transition-state theory on PBEsol with r²SCAN+rVV10's prefactor run on single Al atom adsorbed at the B step edge (triangular microfacet) of Os(0001) (remark: the same calculation in r2SCAN+rVV10 missed its lab check on barriers) finished: rate per path of descending the step by a hop (25 °C) = 1e+06 s⁻¹, rate per path of descending the step by a hop (100 °C) = 2.2e+07 s⁻¹, rate per path of descending the step by a hop (250 °C) = 7.1e+08 s⁻¹, rate per path of descending the step by a hop (400 °C) = 4.9e+09 s⁻¹
PBEsol on HSE06 geometries run on diamond cubic Si, Ga–Cr defect pair (Ga_{Si}–Crᵢ), charge 0, spin 5/2, about C3v symmetry, nucleus: Si with 4 Si at 2.35 to 2.42 Å and 1 Cr at 2.76 Å, 2.76 Å from the atom with the most spin, mean of 3 alike finished: net spin on the atom (in its Voronoi cell) = 0.071 electrons
r²SCAN with HSE06 band edges run on zircon-type HfSiO₄, interstitial Cu (Cuᵢ) (remark: a lower state may be missing; a charge may not be stable; a further charge may be stable; the carriers may be the host's own) finished: highest stable charge = 3 e
DD-PBE0 run on F on O's site in amorphous In-Ga-Zn oxide (In:Ga:Zn = 1:2:1), at an O site originally bonded to Ga at 1.88 Å, Ga at 1.93 Å, Ga at 1.98 Å (remark: a learned potential made the glass; not checked against measurements; one site in one model) finished: Fermi level, counted upwards from the conduction band minimum, at which the ion takes two electrons and parts into a neutral O vacancy and a distant ion (charge +1) = 0.42 eV
r2SCAN meta-GGA run on a-InGaZnO (In:Ga:Zn = 4:2:3), O atom (bonded to 2 In and 1 Zn; 3.12 Å from the defect) at an O vacancy (charge 0; the missing O was bonded to 2 In and 2 Zn; nearest metals Zn at 1.8 Å, In at 1.9 Å, Zn at 2.1 Å, In at 2.4 Å and Ga at 3.4 Å) (remark: not checked against measurements; a learned potential made the glass; with the core hole its sign may differ) finished: initial-state O 1s binding-energy shift (relative to its element's mean in the defect-free film) = -0.03 eV, initial-state O 1s binding-energy shift (relative to the same atom without the defect) = 0.11 eV
r2SCAN meta-GGA run on O vacancy near the SiO₂/Si₀.₇₅Ge₀.₂₅(001) interface, Si₀.₇₅Ge₀.₂₅ coherently strained to Si, 0.1 Å into the amorphous SiO2 from interface 1, total charge +1, reaction: Si-H-Si → Si-Si + H on a nearby anion (remark: one path at one site in one model; more than one step, with one saddle converged; only H's modes are counted; not checked against measurements) finished: zero-point correction to the forward barrier (with hydrogen) = -0.100 eV, zero-point correction to the forward barrier (with deuterium) = -0.071 eV, zero-point correction to the reverse barrier (with hydrogen) = -0.182 eV, zero-point correction to the reverse barrier (with deuterium) = -0.129 eV, zero-point correction to the reaction energy (with hydrogen) = 0.082 eV, zero-point correction to the reaction energy (with deuterium) = 0.058 eV
rev-vdW-DF2 run on P at a subsurface interstitial site of Al-terminated Al₃Ti(110), 1.4 P atoms/nm², lowest-energy site 2.15–5 Å below the surface (remark: metastable, as a structure with a displaced host atom lies over 1 eV lower) finished: vibrational frequency of P in the fixed host (lowest of three modes) = 277 cm⁻¹, vibrational frequency of P in the fixed host (middle of three modes) = 290 cm⁻¹, vibrational frequency of P in the fixed host (highest of three modes) = 334 cm⁻¹
r2SCAN meta-GGA run on amorphous In-Ga-Zn oxide (In:Ga:Zn = 1:1:2), O atom (bonded to 3 In and 1 Zn; 3.07 Å from the defect) at interstitial H (charge -1; as H on metal; nearest metals Zn at 1.7 Å, Ga at 1.7 Å, Zn at 2.6 Å, Ga at 3.2 Å and In at 3.3 Å) (remark: such values missed their lab check; a learned potential made the glass; usually not the lowest form at this charge; includes a lasting rearrangement of the glass) finished: quadrupole coupling C_Q of ¹⁷O = -2.11 MHz, field-gradient asymmetry η = 0.55
DFT (PBEsol) run on amorphous InGaZnO₄ surface model (OH coverage = 6.9 nm⁻²), band of the skeletal bend at SiH2 bonded to N and O (mixed with the skeletal bend at C bonded to three C and N; rock of CH3 bonded to C; one mode per cell) at the reacting site before the step O-SiH2(NHtBu)* + H2O → O-SiH2(OH)* + tBuNH2 (earlier: SiH2(NHtBu)2 binds at O-H and loses NHtBu as tBuNH2), A_cell = 1.2 nm² (remark: such values missed their lab check in r2SCAN+rVV10; one small patch, and a learned potential made the glass) finished: harmonic wavenumber = 496 cm-1
DFT (PBEsol) run on bare Ru(0001), band of the symmetric Ti-Cl stretch of Cl bonded to Ru and Ti (mixed with the Ru-Cl stretch of Cl bonded to Ru and Ti; one mode per cell) at the reacting site before the step TiCl3* → TiCl2* + Cl* (earlier: TiCl4 dissociates at its bond to Cl), 1.0 nm² cell (remark: such values missed their lab check in r2SCAN+rVV10) finished: harmonic wavenumber = 311 cm-1
a mean-field microkinetic model on optB88-vdW//rev-vdW-DF2 (worse than guessing on published processes) run on RuAl thermal ALD with alternating RuO₄ and AlH(CH₃)₂ pulses, RuO₄ first, on RuAl(110) with mixed Al–Ru termination, doses: 10 Pa for 2 s then 100 Pa for 10 s, with 5 s purges (remark: this model missed its lab check; saturation is unsure, as dense layers rebuild the surface; no growth of RuAl, with solid Al2O3 favoured; that may be false, as this functional puts deposition too far uphill) finished: net Al growth per cycle (100 °C) = 0.00 atoms/nm², net Ru growth per cycle (100 °C) = 0.00 atoms/nm², net Al growth per cycle (200 °C) = 0.00 atoms/nm², net Ru growth per cycle (200 °C) = 0.00 atoms/nm², net Al growth per cycle (300 °C) = 0.00 atoms/nm², net Ru growth per cycle (300 °C) = 0.00 atoms/nm²
r2SCAN meta-GGA run on a-InGaZnO (In:Ga:Zn = 1:3:2), In atom (bonded to 5 O; to 6 O without the defect; 3.11 Å from the defect) at interstitial H (charge +1; as a hydroxyl; nearest metals Ga at 2.4 Å, Ga at 2.5 Å, Ga at 2.5 Å, Zn at 2.6 Å and In at 3.1 Å) (remark: such values missed their lab check, which had only other elements; a learned potential made the glass) finished: quadrupole coupling C_Q of ¹¹⁵In = -359 MHz, field-gradient asymmetry η = 0.70
ωB97M-V/SMD//B3LYP-D4 run on breaking of the Si-O bond in a cluster model of SiO₂, SiF₃-OSi(OH)₃, on reaction with OH⁻ in the aqueous phase, cluster-continuum, 1 added explicit waters, etchant at 1 M, addition–elimination via an adduct (remark: this method missed its lab check; with so few waters the separated reactants lie too high, so the etchant seems too reactive) finished: electronic energy of the product complex relative to the separated reactants = -180.6 kJ/mol
r²SCAN+rVV10 on rescaled r²SCAN geometries run on Pd (space group Fm-3m, no. 225), interstitial He (Heᵢ), competing low-energy geometry, He–Pd coordination number 4, d(He–nearest ideal Pd site) = 1.61 Å (remark: not checked against measurements; run without spin, though r2SCAN would give the crystal moments) finished: relative energy (above r2SCAN's most stable site, which has He next to 6 Pd; without zero-point energy) = 0.12 eV
PBE0-D3(BJ)//ωB97X-D3(BJ) run on intermediate of the gas-phase protolysis Ru(dmpd)2 + HI → Ru(dmpd)I + Hdmpd, singlet, whose only reacting bonds are the old Ru-C and the new H-C; Hdmpd: 2,4-dimethyl-1,3-pentadiene, dmpd: 2,4-dimethylpentadienyl (remark: not checked against measurements) finished: enthalpy at 298 K relative to the separated reactants = -9.4 kJ/mol
ωB97X-D3(BJ) run on gas-phase formation of IrCl₂I and AlClI₂ from IrCl₃ and AlI₃ via ligand exchange finished: Ir-I distance (new bond in the first product) = 2.47 Å, Ir-I Mayer bond order (new bond in the first product) = 1.21, Hirshfeld charge on the Ir in the first product = 0.20 e
LAK on r²SCAN geometries run on a-InZnO (In:Zn = 2:1), In atom (neighbours O at 2.03, 2.10 and 2.14 Å; nearest metal In at 3.08 Å; 2.28 Å from the defect) with the most spin in its sphere at an O vacancy holding one H (charge 0; as H on metal; the missing O was bonded to 3 In; nearest metals In at 1.8 Å, In at 2.3 Å, In at 2.3 Å, Zn at 3.1 Å and In at 3.5 Å) (remark: a learned potential made the glass; it may ionize in a larger cell; this form is never the stable one in HSE06) finished: net s spin on the atom (in its PAW sphere) = 0.080 electrons, net p spin on the atom (in its PAW sphere) = 0.072 electrons, net d spin on the atom (in its PAW sphere) = 0.003 electrons
r2SCAN meta-GGA run on baddeleyite (ZrO₂), Zr-site Ga (Ga_{Zr}), net magnetization 1 μB (q = 0), 0 μB (q = -1) (remark: the same atoms are lower as another defect; such barriers missed their lab check, and real ones can be far lower) finished: classical capture barrier from the configuration-coordinate curves (electron capture at charge 0) = 1.96 eV
DD-r²SCAN run on ordered Hf₀.₅Zr₀.₅O₂ (space group Pc, no. 7), Mg–Y defect pair (Mg_{Hf}–Y_{Zr}), ordered alloy, lowest-energy configuration for each charge state (remark: the pair may not be bound; not checked against measurements) finished: relaxation volume (charge -3, Fermi level at the valence band top) = 9.9 Å³, relaxation volume (charge -3, Fermi level at the conduction band bottom) = 3.4 Å³, slope of the formation energy with tensile biaxial strain in the (001) plane (charge -3, Fermi level at the valence band top) = -155 meV/%, slope of the formation energy with tensile strain under uniaxial stress along [100] (charge -3, Fermi level at the valence band top) = 23 meV/%
LAK on r²SCAN geometries run on a-InGaO (In:Ga = 2:1), In atom (with a share of the trapped electrons; neighbours O at 2.09, 2.11 and 2.25 Å; nearest metal In at 2.89 Å; 1.64 Å from the defect) at an O vacancy (charge 0; the missing O was bonded to 3 In; nearest metals In at 1.6 Å, In at 1.9 Å, In at 2.3 Å, In at 3.3 Å and In at 3.5 Å) (remark: such values missed their lab check, which had only other elements; a learned potential made the glass; the sign means little, as η is near 1) finished: quadrupole coupling C_Q of ¹¹⁵In = -192 MHz, field-gradient asymmetry η = 0.84
HISS run on vacancy on an O site with N incorporated, near the interface of Al₂O₃ on 4H-SiC(0001), in a-Al₂O₃ 0.8 Å from interface 1, the Si-face 4H-SiC(0001)/a-Al₂O₃ interface (remark: one site in one model; one charge is only metastable; the same calculation in HSE06 missed its lab check) finished: transition level above valence band of 4H-SiC (+1/0) = -0.42 eV
r2SCAN meta-GGA run on TiSi₂ (space group Fddd, no. 70), freestanding 1.28-nm-diameter nanowire oriented along the [001] direction, bulk lattice parameters ordered a < b < c, periodic unit Ti₂₆Si₅₂ with 78 atoms, at 300 K, I ∥ wire axis (remark: not checked against measurements; partly reconstructed from the ideal cut; magnetic here, unlike the bulk, perhaps spuriously; functionals differ widely on its moments) finished: ballistic conductance (Fermi level shifted by -0.2 eV) = 1.77 G₀, ballistic conductance (Fermi level shifted by -0.1 eV) = 1.63 G₀, ballistic conductance (Fermi level shifted by +0.1 eV) = 1.62 G₀, ballistic conductance (Fermi level shifted by +0.2 eV) = 2.59 G₀
r2SCAN meta-GGA run on one Ag atom dissolved in the fluorosilicate dielectric (SiOF) with 7% F, charge 0 e, most stable site in each amorphous cell, cell-averaged (remark: this method missed its lab check; the glass is a bond-switching model) finished: distance from Ag to its nearest atom = 3.09 Å
RPBE on rescaled r²SCAN geometries run on Mo (space group Im-3m), B-N pair (interstitial B and interstitial N), 108-site supercell, 1.56 Å apart, sharing 3 host neighbours, B beside 6 Mo, N beside 4 Mo (remark: not checked against measurements; the interaction reaches far, so further shells and periodic images may matter) finished: binding energy (positive if they attract) = -0.688 eV